Calculated properties

When V_O + N near the HfO2/GaN(0001) interface (0.8 Å into amorphous HfO2 from interface 1 (Ga face, (0001), of GaN)) is calculated with HSE (remark: one site in one model; shallow levels aren't counted; includes a wider rearrangement of the stack; a more oxidized form may be more stable), the equilibrium charge state with EF = E_VBM of GaN is 3 e and the stable charge q at the GaN conduction-band edge Fermi level position is -1 e.
When H_i at the Si3N4/GaN interface for both polarities of GaN (Ga-face (0001) GaN/amorphous Si3N4 interface 1, 2.7 Å on the a-Si3N4 side, bonded to 1 N in charge state +2, to 1 Si in charge state -1) is calculated with HISS (remark: one site in one model; shallow levels aren't counted; the defect moves or rebonds away from this site; its depth differs with its charge), the equilibrium charge state with EF = E_VBM of GaN is 2 e and the stable charge q at the GaN conduction-band edge Fermi level position is -1 e.
When a Ga vacancy near the Al2O3/GaN(0001) interface (Al2O3/GaN interface 1, gallium-polar (0001) orientation of the GaN, 0.8 Å into the GaN) is calculated with HISS (remark: one site in one model; shallow levels aren't counted; the defect moves or rebonds away from this site; includes a wider rearrangement of the stack), the equilibrium charge state with EF = E_VBM of GaN is 4 e and the stable charge q at the GaN conduction-band edge Fermi level position is -3 e.
When near-interface V_N, SiO2 on the polar faces of GaN (SiO2/GaN interface 1, gallium-polar (0001) orientation of the GaN, 3.9 Å into the GaN) is calculated with TASK (remark: one site in one model; shallow levels aren't counted), the equilibrium charge state with EF = E_VBM of GaN is 3 e and the stable charge q at the GaN conduction-band edge Fermi level position is -1 e.
We ran HISS on interstitial O near the interface of Al2SiO5 on GaN(0001) (3.1 Å into the amorphous Al2SiO5 from interface 2, the N face, (000-1), of GaN against Al2SiO5, bonded to 1 Al + 1 O at charge +1, bonded to 1 Al + 1 Si at charge -2) (remark: one site in one model; shallow levels aren't counted; includes a wider rearrangement of the stack; the defect moves or rebonds away from this site) and found that its equilibrium charge state with EF = E_VBM of GaN is 1 e and its stable charge q at the GaN conduction-band edge Fermi level position is -2 e.
When Si on Ga's site with added H near the interface of pseudomorphic Al0.25Ga0.75N on GaN(0001) (Al0.25Ga0.75N/GaN interface 1, gallium-polar (0001) orientation of the GaN, 3.6 Å into the GaN) is calculated with r²SCAN (remark: one site in one model; shallow levels aren't counted; the passivant doesn't stay bonded at the defect), the equilibrium charge state with EF = E_VBM of GaN is 2 e and the stable charge q at the GaN conduction-band edge Fermi level position is 0.00 e.